Computed values

## (110)Si/SiO$_{2}$ structure, Si atom (bonded to 3 O at 1.62 to 1.64 Å and 1 Si at 2.41 Å; 1.2 Å from the defect's centre; 2.6 Å into the amorphous SiO2 from the interface) at an O vacancy (charge 0; 3.4 Å into the amorphous SiO2 from the interface) in a stack
r2SCAN ΔSCF on HSE06 geometries results
remark: atoms' shifts narrowly missed their lab check; one small model of the interface; the frozen core made Si's shifts 12% too large in test molecules; includes this model's interface dipole
core-level Si 2p binding-energy shift (relative to the mean line inside the Si without the defect): 3.15 eV